AlGa2P2As (I-4m2, #119) was studied in HSE06@PBE, where its calculated smallest direct gap equals 2.203 eV.